Computed values

bare Mo(110), ordered monolayer of the phosphonic acid C12H27O3P (R-PO(OH)2 → RPO3H* + ½ H2, R = dodecyl), 3.58 molecules per nm², 1 per cell | r²SCAN+rVV10 on rev-vdW-DF2 geometries (remark: not checked against measurements) | reaction energy per molecule (from the uncoated surface and the gas, negative if favourable) -3.82 eV | work function of the uncoated surface 4.76 eV
bixbyite In2O3 (space group No. 206), vacancy–vacancy complex (V_{O}–V_{O}), in its lowest form at each charge | HSE06 (remark: not checked against measurements) | change in formation energy at a hydrostatic volume change of -1.5% (charge +2, Fermi level at the valence band top) 32 meV | change in formation energy at a hydrostatic volume change of +1.5% (charge +2, Fermi level at the valence band top) -48 meV | change in formation energy at -2% biaxial strain in the (001) plane in the most favourable orientation (charge +2, Fermi level at the valence band top) 48 meV | change in formation energy at +2% biaxial strain in the (001) plane in the most favourable orientation (charge +2, Fermi level at the valence band top) -65 meV | change in formation energy at -1% strain under uniaxial stress along [110] in the most favourable orientation (charge +2, Fermi level at the valence band top) -16 meV | change in formation energy at +1% strain under uniaxial stress along [110] in the most favourable orientation (charge +2, Fermi level at the valence band top) -48 meV